Calculated properties

formula, symmetry, theory, remark, formation energy per atom [eV per atom], observed
monoclinic PbZn4Te2Se3, Cm, DFT-PBEsol, -, -0.45, -
tetragonal Hf4AuGa, I422, DFT-HSE06, -, -0.35, -
hexagonal NbMo2AlC2, P6_3/mmc, DFT-r2SCAN, -, -0.37, -
monoclinic LaSO3Cl, P2_1/m, r2SCAN+D3(BJ)-ATM, -, -2.41, -
rhombohedral CsRb2BiF6, R3, DFT (LDA), doubtful: it includes the strain energy of another functional's geometry, -2.78, -
trigonal Zr2PtS4Se2, P3m1, rSCAN, doubtful: it includes the strain energy of another functional's geometry, -1.31, -
orthorhombic LiAlH2, Cmcm, WC, -, -0.11, -
Hf4C3N, Pm-3m, DFT (LDA), -, -1.37, -
monoclinic YHSe2, P2_1/m, DFT (LDA), doubtful: it includes the strain energy of another functional's geometry, -1.18, -
SrMgZnN2, I4mm, DFT (LDA), -, -0.58, -
KGaGeSeS3, P1, DFT-r2SCAN, -, -0.85, -
Pt6AuMn, Fm-3m, DFT-PBEsol, not the ground state, -0.09, -
hexagonal MoVB4, P6/mmm, r2SCAN+SOC, -, -0.52, -
trigonal Ba3O2Se, P-3m1, DFT-PBEsol, -, -2.35, -
tetragonal YTa2Ge2, I4/mmm, mBEEF, -, -0.56, -
tetragonal dimagnesium silicate (Mg2SiO4), I-42d, r2SCAN+D3(BJ)-ATM, -, -3.05, Mg2SiO4 (Pnma): formation enthalpy = -2174 kJ/mol (298 K)